When a surface Hf atom (bonded to 5 F and 3 O; 2.1 Å below the adsorbate-free surface's top heavy atom; one of 2 alike) beside intact adsorbed TiCl4 on fluorinated monoclinic HfO2(-111) surface (18.3 F/nm²) (areal coverage of 0.76 per square nanometer) is calculated with r2SCAN ΔSCF on r2SCAN+rVV10 geometries (remark: its lab check passed, but had no case like this; the surface is metastable, as it has a lower form; partly dissociated, with a bond stretched by over 18%; its calibration, in a metal, may not carry over; a bond of the surface opens; less sure for a transition metal in a compound), the core-level Hf 4f7/2 binding energy (from the vacuum level of the adsorbate-free surface, calibrated to one measured line) is 24.28 eV. We ran r²SCAN on Si on C's site near the interface of nitrided SiO2 on the polar faces of 4H-SiC (3.1 Å into the 4H-SiC from interface 2, the C face, (000-1), of 4H-SiC against nitrided SiO2, at a site bonded to 4 Si, Fermi level at the VBM of 4H-SiC, against Si and graphite) (remark: one site in one model; not converged with the cell's size; not checked against measurements) and found that its formation energy (charge +1) is 3.14 eV. When an O atom (neighbours Ga at 1.88 Å (which has 5 O), Zn at 1.96 Å (5 O), Zn at 2.00 Å (4 O), Zn at 2.13 Å (5 O)) in amorphous Ga-Zn oxide (Ga:Zn = 1:1) (defect-free, quenched sample 3, 1 eV broadening, energy scale calibrated to ZnO's measured peak) is calculated with LAK with a full core hole on r2SCAN geometries (remark: not checked against measurements; a learned potential made the glass), the peak cross-section of the O K-edge absorption (1st of 2 peaks) is 1.13 Mb and the peak cross-section of the O K-edge absorption (2nd of 2 peaks) is 0.81 Mb. When a Pb-for-Mg substitution in rock salt MgO (charge state +2) is calculated with PBEsol (partly with r2SCAN force constants) + T-matrix (remark: not checked against measurements; the defect's scattering is probably a little low; a charged defect's resonance can depend on the cell's size), the lowest resonant phonon-scattering frequency (sharp or broad, from the scattering phase shifts) is 3.6 THz. When a Ga–S defect pair (Ga_Si–S_O) in quartz (SiO2) [P3221] (charge +2, spin 1/2, about C1 symmetry, nucleus: Si with 3 O at 1.58 to 1.60 Å and 1 S at 2.35 Å, 2.35 Å from the atom with the most spin) is calculated with r2SCAN on HSE06 geometries (remark: the isotropic part lacks core polarization), the isotropic ²⁹Si hyperfine coupling a is 23.8 MHz and the axial ²⁹Si hyperfine coupling b (A∥ = a + 2b) is 1.03 MHz. When gaseous PHCl2 (name: dichlorophosphine) is calculated with binary-encounter-Bethe (BEB) theory on G0W0 levels//ωB97X-D3(BJ) (remark: not checked against measurements), the electron energy at the peak of the ionization cross section is 66 eV. When Ge-doped BAs (F-43m, 3.12% of As sites substituted, 1.1×10²¹ cm⁻³) (neutral dopants in a periodic supercell, undoped r2SCAN lattice parameters, without SOC) is calculated with r²SCAN (remark: not checked against measurements), the Fermi level below the valence band edge is 0.377 eV and the Fermi level below the conduction band edge is 1.678 eV. When Si diffusion along the coincidence interface of Cu(111) with β-Si3N4(0001) (matched at 9:1 surface cells, rotated by 0°, Si3N4 strained by -0.3% and -0.3%) is calculated with r²SCAN (remark: this method missed its lab check; an idealized interface; may depend on the cell's width), the migration barrier of the Si interstitial or interstitialcy (along [-101]) is 1.78 eV and the migration barrier of the Si interstitial or interstitialcy (along [1-21]) is 1.78 eV. When an O atom (bonded to 2 In and 2 Ga; 2.96 Å from the defect) at an O vacancy holding one H (charge +1; as H on metal; the missing O was bonded to 1 In, 1 Ga and 1 Zn; nearest metals Ga at 1.7 Å, In at 2.0 Å, Zn at 3.2 Å, Ga at 3.2 Å and In at 3.7 Å) in amorphous In-Ga-Zn oxide (In:Ga:Zn = 3:2:1) is calculated with HSE06 on r2SCAN geometries (remark: such values missed their lab check; a learned potential made the glass; includes a lasting rearrangement of the glass), the quadrupole coupling C_Q of ¹⁷O is -3.17 MHz. When the reaction I(g) → I(surface) on initially bare Ru(0001), after adsorbing 5.3 I per nm² (0.76 nm² cell) is calculated with RPBE//r2SCAN+rVV10 (remark: r2SCAN+rVV10 missed its lab check), the mean reaction energy (from zero up to this coverage) is -2.83 eV. We ran GGA-PBEsol on the band of the bend of SiH bonded to three Mo (the lower in wavenumber of 2 such; one mode per cell) at the reacting site before the step SiH3* → SiH2* + H* (earlier: SiH4 dissociates at its bond to H) on bare Mo(110) (1.1 nm² cell) (remark: such values missed their lab check in r2SCAN+rVV10) and found that its harmonic wavenumber is 486 cm-1. We ran r2SCAN+rVV10 on the reaction W-O + HF → W-F + H-O of one molecule with one W-O bond in WO3 with an amorphous structure (at one 1.69 Å bond picked as typical, with the attacked W bonded to 6 O, and the leaving O to 1 W, at the transition state) (remark: a learned potential made the glass; its cells are open ones, with large voids; the attacked bond doesn't fully break) and found that its Bader charge of the attacked W is 3.05 e, its Bader charge of the leaving O is -0.97 e, its Bader charge of the molecule's F is -0.69 e and its Bader charge of the transferred H is 0.68 e. We ran PBEsol + Landauer transport on the Sc-doped Σ3 (111)[1-10] coherent twin grain boundary of fcc Cu (taking the place of copper atoms, 6.02 solute atoms per square nanometre) (remark: the same calculation in r2SCAN missed its lab check on pure metals' clean boundaries; the solute hardly binds there; the solute's site lies off the boundary plane; may not be converged) and found that its specific resistance added to the clean boundary's is 0.397 fΩ m², its specific resistance is 0.423 fΩ m², its mean electron reflection probability is 32.0 % and its Landauer conductance per area is 0.7567 ×10¹⁵ S/m². When a near-interface Ge vacancy in SiO2/Si0.5Ge0.5(001) (Si0.5Ge0.5 pseudomorphic to Si) (6.2 Å from interface 2 on the Si0.5Ge0.5 side, at a site with 2 Ge and 2 Si nearest neighbours) is calculated with r²SCAN (remark: one site in one model; a nearby site is lower; a lower state of another sort isn't counted; not converged with the cell's size; the same calculation in HSE06 missed its lab check), the effective correlation energy U (charge -2) is 0.69 eV and the effective correlation energy U (charge -3) is 0.10 eV. We ran r²SCAN on Pt impurity in Ni2Si [Pnma] (chemical-potential range limited by precipitation of the pure elements or by vacancies forming spontaneously, without other compounds as competing phases) (remark: this method missed its lab check) and found that its equilibrium activation energy of diffusion by Ni vacancies, from its most stable site (Ni-rich) is 2.32 eV and its equilibrium activation energy of diffusion by Ni vacancies, from its most stable site (Si-rich) is 1.53 eV. We ran RPBE on rescaled r2SCAN geometries on an added oxygen atom in amorphous Ru46W28N26 (mean across simulation boxes, uncorrected for zero-point motion) (remark: not checked against measurements; leaves out a cell with no converged saddle; for H in metallic glasses such barriers are mostly above the measured ones; a learned potential made the glass) and found that its activation energy of permeation (per atom, from triplet O2 gas) is 0.27 eV. When a Cl-for-P substitution in cubic GaP (M_tot = 0 μ_B at q = +2, M_tot = 1 μ_B at q = +1) is calculated with DD-r2SCAN + one-dimensional multiphonon theory with HSE06 coupling (remark: one charge is never the lowest (negative U); from an extrapolated curve; other routes probably dominate; such values missed their lab check badly, and real capture can be far faster), the direct multiphonon capture cross-section at 300 K (electron capture at charge +2) is 1.4e-24 cm². When a lattice Sb atom given an initial recoil energy in AlSb [F-43m] (144-atom simulation box at 0 K, individual trajectory at recoil energy 24.8 eV, 4 bonded Al neighbours, impulse along [-0.08 -1 -0.75] at 33° to the direction towards one of them, Sb atom 4.3 Å forward along the recoil axis and 0.7 Å off it) is calculated with r2SCAN molecular dynamics, the potential energy over the perfect crystal's (at 8.43 fs) is 1.34 eV, the potential energy over the perfect crystal's (at 10.27 fs) is 1.97 eV, the potential energy over the perfect crystal's (at 16.02 fs) is 3.95 eV, the potential energy over the perfect crystal's (at 24.36 fs) is 4.70 eV, the potential energy over the perfect crystal's (at 34.54 fs) is 6.13 eV and the potential energy over the perfect crystal's (at 50.97 fs) is 11.87 eV. When the reaction Al(DME)* + 3 F* → Al vacancy + AlF3(DME)(g) (DME = 1,2-dimethoxyethane) at a top Al atom (originally bonded to 6 F) on α-AlF3(01-12) at its sixfold site (1.92 nm² cell) is calculated with r2SCAN+rVV10 (remark: not checked against measurements), the desorption energy of the etch product is 6.75 eV. We ran r2SCAN+rVV10 on initially bare rutile SnO2(110), after adsorbing 6.2 H per nm² (1.29 nm² cell) (remark: a rebuilt layer, which a real surface needn't reach; electrons probably enter the slab's conduction band, so it's sensitive to the cell and method; sensitive to the slab's thickness) and found that its number of broken back bonds in the cell is 7. When interstitial He in Al [Fm-3m] (most stable site, He taken from He gas) is calculated with r2SCAN+rVV10 on rescaled r2SCAN geometries (remark: not checked against measurements), the solution energy (without zero-point energy) is 3.81 eV and the solution energy (with zero-point energy from r2SCAN) is 3.89 eV. We ran RPBE ΔSCF on r2SCAN+rVV10 geometries on a surface Pd atom (bonded to 9 Pd, and to C of the adsorbate; 0.1 Å above the adsorbate-free surface's top heavy atom; one of 4 alike) beside the adsorbed product of the step CoCp(CO)2 → Co(C5H5)(CO)* + CO* on bare Pd(111) (coverage 0.95 per nm²) (remark: its lab check passed, but had no case like this; may be in another magnetic state; the product may have lower forms) and found that its core-level Pd 3d5/2 binding energy (from the Fermi level, calibrated to one measured line) is 335.49 eV and its core-level Pd 3d5/2 binding-energy shift (relative to the substrate's own line) is 0.40 eV. When the bond-breaking step RhF6* → RhF5* + F* on hydrogen-precovered rhodium (111), 9.9 H nm⁻² (A = 1.01 nm²) is calculated with rev-vdW-DF2 (remark: this method missed its lab check on clean surfaces' barriers; it binds differently on the clean surface), the energy of the transition state less that on the clean surface, both relative to the gas is 0.51 eV. When a Cl–Sr defect pair (Cl_O–Sr_Zr) in m-ZrO2 (charge -2, spin 1/2, on the O site with 3 Zr at a mean 2.09 Å, about C1 symmetry, nucleus: Cl with 2 Zr at 2.45 to 2.49 Å, 2 O at 2.60 to 2.68 Å and 1 Sr at 2.74 Å, part of the defect, 2.49 Å from the atom with the most spin) is calculated with DD-PBE0 on HSE06 geometries (remark: the isotropic part lacks core polarization), the isotropic ³⁵Cl hyperfine coupling a is -2.09 MHz and the axial ³⁵Cl hyperfine coupling b (A∥ = a + 2b) is 0.40 MHz. When an O atom (bonded to 2 In and 2 Zn; 3.66 Å from the defect) at interstitial H (charge +1; as a hydroxyl; nearest metals Zn at 2.3 Å, Zn at 2.4 Å, Zn at 2.8 Å, Zn at 2.8 Å and Zn at 2.8 Å) in amorphous In-Zn oxide (In:Zn = 1:5) is calculated with LAK on r2SCAN geometries (remark: such values missed their lab check; a learned potential made the glass), the quadrupole coupling C_Q of ¹⁷O is -1.78 MHz. When gaseous Si(OMe)3(OCH2CF3) (name: trimethoxy(2,2,2-trifluoroethoxy)silane) is calculated with binary-encounter-Bethe (BEB) theory on G0W0 levels//ωB97X-D3(BJ) (remark: not checked against measurements), the total electron-impact ionization cross section at 12 eV is 0.159 Å², the total electron-impact ionization cross section at 15 eV is 1.62 Å², the total electron-impact ionization cross section at 20 eV is 5.99 Å², the total electron-impact ionization cross section at 30 eV is 14.0 Å², the total electron-impact ionization cross section at 50 eV is 22.0 Å² and the total electron-impact ionization cross section at 70 eV is 24.7 Å². We ran DD-PBE0 on HSE06 geometries on a Ga–Y defect pair (Ga_Al–Y_Al) in wurtzite AlN (charge +1, spin 1/2, about C1 symmetry, nucleus: N with 3 Al at 1.88 to 1.90 Å and 1 Ga at 1.90 Å, 2.85 Å from the atom with the most spin) and found that its isotropic ¹⁴N hyperfine coupling a is 2.73 MHz, its axial ¹⁴N hyperfine coupling b (A∥ = a + 2b) is 4.23 MHz, its quadrupole coupling eQVzz/h of ¹⁴N is 1.43 MHz and its net spin on the atom (in its Voronoi cell) is 0.075 electrons. When the reaction CH2OH* → CH2* + OH* on Al/Cu-terminated η2-CuAl(001) (axes b < c < a) is calculated with rev-vdW-DF2, the C-O distance in the transition state (breaking bond) is 2.27 Å, the magnitude of the transition state's imaginary frequency (rigid slab) is 223 cm-1, the net Bader charge on the adsorbate in the transition state is -1.33 e and the zero-point correction to the forward barrier is -0.13 eV. When O interstitial near the amorphous ZrO2/amorphous Al2O3 interface (located 0.2 Å from interface 2 within a-Al2O3, at q = 0 bonded to 1 Al + 1 O + 2 Zr, at q = -2 bonded to 2 Al + 1 Zr) is calculated with HSE (remark: one site in one model; shallow levels aren't counted; the defect moves or rebonds away from this site; its depth differs with its charge), the stable charge with the Fermi level at the VBM of amorphous ZrO2 is 0.00 e and the stable charge with the Fermi level at the CBM of amorphous ZrO2 is -2 e. We ran HISS on a Si vacancy with added 4 H near the interface of amorphous SiO2 on amorphous InGaZnO4 (1.8 Å into the amorphous SiO2 from interface 1) (remark: one site in one model; the same calculation in HSE06 missed its lab check) and found that its transition level above valence band of amorphous InGaZnO4 (+1/0) is 1.30 eV. We ran r2SCAN-D4/SMD//B3LYP-D4 on N(CH3)4⁺-assisted Si–N cleavage by aqueous OH⁻ in the Si(CH3)(NH2)2-NHSiH3 model of SiCN (reactants plus 3 explicit H2O, preformed etchant complex conc. 1 M, associative mechanism) (remark: this method missed its lab check) and found that its Gibbs energy of the reactant complex relative to the separated reactants (25 °C) is 21.4 kJ/mol, its Gibbs energy of the first transition state relative to the separated reactants (Si-O forms, 25 °C) is 69.8 kJ/mol, its Gibbs energy of the intermediate relative to the separated reactants (adduct, 25 °C) is 42.4 kJ/mol, its Gibbs energy of the second transition state relative to the separated reactants (Si-N breaks and H transfer, 25 °C) is 58.5 kJ/mol and its Gibbs energy of the product complex relative to the separated reactants (25 °C) is -23.5 kJ/mol. We ran HSE06 on r2SCAN+rVV10 geometries on polar orthorhombic (Pca21) HfO2 with Sc on 6.25% of the cation sites and compensating vacancies on 1.56% of the O sites ((111) film at -3% biaxial strain, one quasi-random Hf30Sc2O63 cell, uniform polarization reversal with the polar and spacer layers swapping roles) and found that its computed band gap (at the transition state) is 5.4 eV.